Calculated properties

formula & symmetry & method & remark & ω_max(Γ) [cm^-1] \\
\hline
SrRhGa & P4/nmm & PET-MAD-S 1.6 (machine-learned potential) & without LO-TO splitting & 228 \\
orthorhombic Ag3TeSe4 & Pmn2_1 & MACE-MPA-0 (machine-learned potential) & without LO-TO splitting & 177 \\